r2SCAN gives Rb2SeO4 [Pnma] an average second-order on-site IFC of Rb atoms of 36 N/m, an average second-order on-site IFC of Se atoms of 959 N/m and an average second-order on-site IFC of O atoms of 245 N/m.
r2SCAN predicts that defect chalcopyrite CdAl2Se4 [I-4] (remark: signs depend on the cell's orientation) has a second-order NLO tensor element d14 of -15.5 pm/V and a second-order NLO tensor element d31 of -3.35 pm/V.
r2SCAN gives Li3TaO4 [P2/c] a minimum Ta–O interatomic distance of 1.89 Å and a minimum Li–O interatomic distance of 2.05 Å.
r2SCAN+rVV10 gives Ba₄TeSeS₂ [#10] (absolute temperature 300 K) a lattice thermal conductivity (κ_l) along [100] of 3.2 W/mK, a b-direction phonon thermal conductivity k_ph of 3.4 W/mK and a phonon thermal conductivity parallel to c of 3.2 W/mK.
r2SCAN gives CsGa₃(SeO₃)₂F₆ [#186] a per-axis rms displacement of Cs atoms from equilibrium at 298 K of 0.150 Å, a per-axis rms displacement of Ga atoms from equilibrium at 298 K of 0.088 Å, a per-axis rms displacement of Se atoms from equilibrium at 298 K of 0.092 Å, a per-axis rms displacement of O atoms from equilibrium at 298 K of 0.114 Å and a per-axis rms displacement of F atoms from equilibrium at 298 K of 0.116 Å.
r2SCAN+rVV10 gives BaSr3S4 [P4/mmm] (at 300 K) a frequency below which phonons contribute 50% of κ_L of 50 1/cm and a frequency below which phonons contribute 90% of κ_L of 119 1/cm.
HSE06+SOC predicts that electrons in Aurivillius-phase SrBi2Ta2O9 [Cmc21] has a Seebeck coefficient α for a doping density of 1e+18/cm³ at 300 K of -476 μV/K, a Seebeck coefficient α for a doping density of 1e+19/cm³ at 300 K of -280 μV/K, a Seebeck coefficient α for a doping density of 1e+20/cm³ at 300 K of -113 μV/K and a Seebeck coefficient α for a doping density of 1e+21/cm³ at 300 K of -32 μV/K.
r2SCAN+U and HSE06 gives CrZrNbO6 [P42nm] a centre of the most intense infrared absorption band of 266 1/cm, an integrated intensity of the strongest infrared absorption band of 3436 km/mol, a total IR intensity of 14507 km/mol and a maximum polar LO phonon wavenumber of 797 1/cm.
r2SCAN predicts that Sr₄SnO₆ [#167] (absolute temperature 300 K) has a lattice thermal conductivity (κ_l) along [100] of 3.0 W/mK, a b-direction phonon thermal conductivity k_ph of 3.0 W/mK and a phonon thermal conductivity parallel to c of 4.7 W/mK.
r2SCAN gives Na4ScSbO6 [C2] an rms displacement u_rms of Sb along [100] at T = 298 K of 0.056 Å, a Sb rms displacement from equilibrium along b, ⟨u_b²⟩^(1/2), at 298 K of 0.056 Å, a u_rms,∥c(Sb, 298 K) of 0.063 Å, an rms displacement u_rms of O along [100] at T = 298 K of 0.075 Å, an O rms displacement from equilibrium along b, ⟨u_b²⟩^(1/2), at 298 K of 0.074 Å and a u_rms,∥c(O, 298 K) of 0.077 Å.
r2SCAN+SOC gives electrons in LiTcO4·3H2O [P63mc] (remark: The electrons are so heavy that they may hop rather than move in bands, which the calculation assumes) a peak thermoelectric power factor per relaxation time at 300 K of 9.8 ×10¹⁰ W/(m K² s), a peak thermoelectric power factor per relaxation time at 600 K of 8.4 ×10¹⁰ W/(m K² s) and a peak thermoelectric power factor per relaxation time at 900 K of 6.7 ×10¹⁰ W/(m K² s).
r2SCAN+U predicts that Ba₄SrFe₅O₁₅ [#123] (remark: has imaginary modes; may be too low, without LO-TO splitting) has a high-frequency edge of the phonon DOS of 506 1/cm.